DFT results

| compound | symmetry | case | method | remark | result |
|---|---|---|---|---|---|
| BiTe (bismuth monotelluride) | Fm-3m, cubic | - | GGA-PBEsol | - | average DOS within approximately ±0.2 eV of the Fermi level 0.759 states/eV per atom; mean Fermi speed 12.25 10⁵ m/s |
| Pb4In2CuAu | P3m1, trigonal | in the unit cell of AuCuIn2Sn4 | BEEF-vdW | doubtful | average DOS within approximately ±0.2 eV of the Fermi level 0.429 states/eV per atom |
| Au4Cu5Sc | C2/m, monoclinic | - | GGA-PBEsol | - | average DOS within approximately ±0.2 eV of the Fermi level 0.349 states/eV per atom |
| Zn5Sr | F-43m, cubic | in the unit cell of SrAg5 | HISS | - | average DOS within approximately ±0.2 eV of the Fermi level 0.396 states/eV per atom; elastic stiffness coefficient c11 13.49 GPa; elastic stiffness coefficient c12 31.12 GPa; elastic stiffness coefficient c44 -5.75 GPa |
| niggliite (SnPt) | - | - | DFT-LDA | - | average DOS within approximately ±0.2 eV of the Fermi level 0.388 states/eV per atom; mean Fermi speed 9.231 10⁵ m/s |
| Ti5Sb | Cmmm | - | r²SCAN | - | average DOS within approximately ±0.2 eV of the Fermi level 1.068 states/eV per atom |
| NbZr2Hf2N5 | R-3m, rhombohedral | - | r²SCAN | doubtful | average DOS within approximately ±0.2 eV of the Fermi level 0.367 states/eV per atom |
| Au2GeO3 | Imm2, orthorhombic | - | SOGGA | - | average DOS within approximately ±0.2 eV of the Fermi level 0.141 states/eV per atom |
| CoPtBa2Sb2 | P-6m2, hexagonal | - | HSE | - | average DOS within approximately ±0.2 eV of the Fermi level 0.201 states/eV per atom; spin polarization near the Fermi level -19.85 %; highest spin moment of any atom 2.167 Bohr magnetons |
| Cr3W2 | C2/m | - | DFT-LDA | - | average DOS within approximately ±0.2 eV of the Fermi level 0.676 states/eV per atom |
| ScSiGe | Cmcm, orthorhombic | - | r²SCAN+rVV10 | doubtful | average DOS within approximately ±0.2 eV of the Fermi level 0.345 states/eV per atom |
| NiRu5W2 | Amm2, orthorhombic | - | r²SCAN+rVV10 | doubtful: the average over energy may be far from the value at the Fermi level itself, and can even change the other way | average DOS within approximately ±0.2 eV of the Fermi level 0.625 states/eV per atom |